monoclinic Eu<sub>3</sub>PI<sub>3</sub> (P2<sub>1</sub>/m, monoclinic) / r2SCAN+U, with Eu²⁺ and U = 5 eV / position of the lowest unoccupied 4f level (r2SCAN+U) 9.5 eV / uppermost filled 4f level position calculated with r2SCAN + Hubbard U -0.8 eV